First-principles data

We ran r2SCAN + T-matrix and Boltzmann transport on Se at the O position (Se_O) in ZnInGaO₄ in R3m (ordered cell, site: O, coordination: 1 Ga + 3 Zn, charge: 0, defect conc.: 1E+20 cm-3) (remark: this method missed its lab check; the real, disordered material conducts heat much less well) and found that its κL ∥ c at 300 K is 14.7 W/mK.

When interstitial As in 4H-SiC in P63mc (4H polytype, charge +5, no free-carrier scattering, 1e20 defects/cm³, averaged over directions) is calculated with r2SCAN + T-matrix and Boltzmann transport (remark: this method missed its lab check on dopants that give free carriers; the defect's scattering is probably a little low), the κL (300 K, massless defect, IFC perturbation only) is 240 W/mK.

When Co at the Si position (Co_Si) in zinc-blende GeSi (ordered approximant, 1×10²⁶ neutral defects/m³, unpaired electrons per defect: 1) is calculated with PBEsol (partly with r2SCAN force constants) + T-matrix and Boltzmann transport (remark: the same calculation in r2SCAN missed its lab check; leaves out scattering by the defect's spin or reorientation; rough, as its electronic state depends on the k-points; the real, disordered material conducts heat much less well), the LTC at 300 K with the defect modelled solely by its mass difference ΔM is 90.9 W/mK and the κL (300 K, defect IFC perturbation only) is 32.2 W/mK.

When B at the In position (B_In) in c-In₂O₃ (C2 In site, +3 charge, spin-polarized with 1 unpaired electron(s), off-site B, phonon–carrier scattering neglected, defect density 1e20 cm⁻³) is calculated with HSE06 (partly with r2SCAN force constants) + T-matrix and Boltzmann transport (remark: the same calculation in r2SCAN missed its lab check on dopants that give free carriers; leaves out scattering by the defect's spin or reorientation), the LTC at 300 K with the defect modelled solely by its mass difference ΔM is 12.2 W/mK.

When a N interstitial (Nᵢ) in α-Al₂O₃ in R-3c (defects of charge +3 at 1×10²⁰ cm⁻³, no scattering by free electrons or holes, mean over crystal directions) is calculated with PBEsol (partly with r2SCAN force constants) + T-matrix and Boltzmann transport (remark: the same calculation in r2SCAN missed its lab check on dopants that give free carriers; the defect's scattering is probably a little low), the κL (300 K, massless defect, IFC perturbation only) is 26.7 W/mK.

When a H interstitial (Hᵢ) in tetragonal GeO₂ (charge state +1, free-carrier scattering neglected, directionally averaged) is calculated with PBEsol (partly with r2SCAN force constants) + T-matrix and Boltzmann transport (remark: the same calculation in r2SCAN missed its lab check on dopants that give free carriers; the defect's scattering is probably a little low), the phonon thermal conductivity at 300 K and a defect density of 1 × 10¹⁷ cm⁻³ is 44.9 W/mK, the lattice component of the thermal conductivity at 300 K with 1 × 10¹⁸ defects per cm³ is 44.9 W/mK, the phonon contribution to the thermal conductivity at 300 K with 1 × 10¹⁹ defects per cm³ is 44.5 W/mK, the lattice thermal conductivity (LTC) with 1 × 10^20 defects/cm^3 at T = 300 K is 41.2 W/mK and the κph (T = 300 K, n_def = 1 × 10²¹ cm⁻³) is 27.4 W/mK.

We ran PBEsol (partly with r2SCAN force constants) + T-matrix and Boltzmann transport on V on Si's site in beta-Si3N4 in P63/m (charge +1, no free-carrier scattering, 1e20 defects/cm³, averaged over directions) (remark: the same calculation in r2SCAN missed its lab check on dopants that give free carriers; the defect's scattering is probably a little low; this method makes the pure crystal's conductivity far too high) and found that its κph at 300 K for a 20 nm phonon-boundary scattering length is 18.4 W/mK, its κph at 300 K for a 100 nm phonon-boundary scattering length is 37.8 W/mK and its κph at 300 K for a 1000 nm phonon-boundary scattering length is 68.7 W/mK.

When interstitial Al in zinc-blende BP in F-43m (charge +2, 1 unpaired electron, no free-carrier scattering, 1e20 defects/cm³) is calculated with HSE06 (partly with r2SCAN force constants) + T-matrix and Boltzmann transport (remark: the same calculation in r2SCAN missed its lab check on dopants that give free carriers; leaves out scattering by the defect's spin or reorientation; from a small supercell, whose images affect the defect strongly; the force constants are rough), the κL (300 K, massless defect, IFC perturbation only) is 298 W/mK.

We ran PBEsol (partly with r2SCAN force constants) + T-matrix and Boltzmann transport on Sb on Zn's site in zinc-blende ZnSe in F-43m (charge +1, no free-carrier scattering, 1e20 defects/cm³) (remark: the same calculation in r2SCAN missed its lab check on dopants that give free carriers; the defect's scattering is probably a little low; from a small supercell, whose images affect the defect strongly) and found that its κL (300 K, defect IFC perturbation only) is 9.76 W/mK.

When Ga on Zn's site in ZnTe in F-43m (charge +1, no free-carrier scattering) is calculated with HSE06 (partly with r2SCAN force constants) + T-matrix and Boltzmann transport (remark: the same calculation in r2SCAN missed its lab check on dopants that give free carriers; the defect's scattering is probably a little low), the phonon thermal conductivity at 300 K and a defect density of 1 × 10¹⁷ cm⁻³ is 17.9 W/mK, the lattice component of the thermal conductivity at 300 K with 1 × 10¹⁸ defects per cm³ is 17.9 W/mK, the phonon contribution to the thermal conductivity at 300 K with 1 × 10¹⁹ defects per cm³ is 17.8 W/mK, the lattice thermal conductivity (LTC) with 1 × 10^20 defects/cm^3 at T = 300 K is 16.9 W/mK and the κph (T = 300 K, n_def = 1 × 10²¹ cm⁻³) is 12.0 W/mK.

We ran r2SCAN + T-matrix and Boltzmann transport on Mn on Ge's site in diamond-cubic Ge in Fd-3m (neutral, 3 unpaired electrons) (remark: this method missed its lab check; leaves out scattering by the defect's spin or reorientation) and found that its phonon thermal conductivity at 300 K and a defect density of 1 × 10¹⁷ cm⁻³ is 60.2 W/mK, its lattice component of the thermal conductivity at 300 K with 1 × 10¹⁸ defects per cm³ is 58.7 W/mK, its phonon contribution to the thermal conductivity at 300 K with 1 × 10¹⁹ defects per cm³ is 50.1 W/mK, its lattice thermal conductivity (LTC) with 1 × 10^20 defects/cm^3 at T = 300 K is 29.4 W/mK and its κph (T = 300 K, n_def = 1 × 10²¹ cm⁻³) is 10.9 W/mK.

We ran PBEsol (partly with r2SCAN force constants) + T-matrix and Boltzmann transport on S on Si's site in diamond cubic Si in Fd-3m (neutral, 1e20 defects/cm³) (remark: the same calculation in r2SCAN missed its lab check; rough, as its electronic state depends on the k-points; the force constants are rough; sensitive to a small gap between the defect's levels) and found that its κph at 300 K for a 20 nm phonon-boundary scattering length is 11.2 W/mK, its κph at 300 K for a 100 nm phonon-boundary scattering length is 19.3 W/mK and its κph at 300 K for a 1000 nm phonon-boundary scattering length is 28.2 W/mK.